Simulation summary

interstitial H near the interface of nitrided SiO2 on 4H-SiC(11-20), 1.4 Å into the amorphous SiO2 from interface 1, bonded to 1 N at charge +1, bonded to 1 Si at charge -1 by HSE (remark: one site in one model; the H stays a proton, with its electrons on the stack's own atoms; its depth differs with its charge; this method missed its lab check) => effective Hubbard correlation energy U of the defect at charge 0 -1.82 eV